{"formula": "A15 PtTa₃", "xc": "mBEEF", "average volume per atom [A^3/atom]": 16.6}
{"formula": "C₅Nb₄Ta", "sg": "R-3m", "case": "neutral V_Nb (site 1 of 2), 40-atom cell", "xc": "DFT (r2SCAN)", "density of states within about 0.4 eV of the Fermi energy [states/eV per atom]": 0.304}
{"formula": "AsFeMn₂", "sg": "F-43m", "xc": "DFT (PBEsol)", "Debye temperature ΘD from the average sound velocity [K]": 469.8}
{"formula": "K2SCl4Br2", "sg": "I4/m", "xc": "DFT (PBEsol)", "K0 [GPa]": 15}
{"formula": "Pt₃S₃Se₇V₂", "sg": "Cm", "case": "isolated sheet, 2 layers", "xc": "HSE06+D3(BJ)", "magnetic moment [μ_B/atom]": 0.13}
{"formula": "KNa₂P(100) slab", "sg": "Pmmn", "case": "9.8 Å film", "xc": "GW (G0W0@r2SCAN)", "theoretical minimum vertical band gap [eV]": 1.335}
{"formula": "In₂NTi₆(111) slab", "sg": "Fm-3m", "case": "4.8 Å film", "xc": "r2SCAN+SOC", "work function Φ [eV]": 4.61}
{"formula": "Mg3BN3", "sg": "P4/mmm", "case": "(110) surface, 4.4 Å film", "xc": "DFT (PBEsol)", "theoretical bandgap energy [eV]": 0.97}
{"formula": "CrCu₂GaO₄", "sg": "C2/m", "xc": "EV93", "largest single-site spin moment (m_max) [μB]": 2.797}
{"formula": "Cu₂Ta(11-20) slab", "sg": "P6/mmm", "case": "4.2 Å film", "xc": "DFT (r2SCAN)", "work function Φ [eV]": 4.68}
{"formula": "S₄Te₂W₃", "sg": "Cm", "xc": "SevenNet-0+D3(BJ) (machine-learned potential)", "enthalpy of formation [eV per atom]": -0.70}
{"formula": "HgZn2S3", "sg": "R3m", "case": "Mg substituting for Zn (site 1 of 2), 1 in 8", "xc": "DD-RSH-CAM", "theoretical maximum gap around the Fermi energy [eV]": 2.212, "theoretical E_LUMO − E_HOMO [eV]": 2.212}